Formula	Case	Functional	Surface distortion energy [eV]	ΔE_def of the adsorbate [eV]	E_int between the deformed adsorbate and surface [eV]	non-local dispersion part of the adsorption energy [eV]
pyridine adsorbed on bare Ni(111)	coverage 1.20 per nm², intact	r²SCAN+rVV10	0.25	0.86	-3.02	-0.65